DFT results

* Li₃LuAs₂ [P-3m1]: r2SCAN shifted to the HSE06 gap refractive index at long wavelengths 3.20, electronic permittivity 10.2, refractive index at 589 nm 4.17, birefringence at long wavelengths 0.021, birefringence at 589 nm 0.237, onset of direct absorption at 1 per μm 1.96 eV